DFT results

Zn2Sn2AsP3 (space group C2), C on P's site, site 2b at 0 0.78 0.5, in the growth that favours it most
functional: r2SCAN with HSE06 band edges
defect formation energy with EF halfway between the VBM and CBM: 2.24 eV

BeAg2GeS4 (space group I-4), antisite Be on the Ge sublattice, growth conditions most conducive to defect formation
functional: r2SCAN with HSE06 band edges
remark: further charges may be stable
defect formation energy with EF halfway between the VBM and CBM: 0.96 eV